* BiSbTe$_3$ (space group P2/m, no. 10): PBE+D3(BJ) (remark: doubtful: the gap is so narrow that the bands may be crossed or inverted) theoretical minimum direct band gap 0.113 eV
* Ge$_4$H, two-dimensional crystal, Cl substitution at the outermost H sites: DFT-HSE06 theoretical minimum direct band gap 0.733 eV